Within HSE06, Ba4SbPCl2 (space group P2/m) is found to have a calculated energy band gap of 1.34 eV.